Simulation summary

With PBEsol, we obtain for the (010) surface of CdZnTe2 [Cm] (6.6 Å film) a surface energy of 0.31 J/m2.
Calculations on the (010) surface of Sc2TiSiO7 [Cm, No. 8] (thickness t = 13.2 Å) with PBE yield a surface energy of 1.16 J/m2.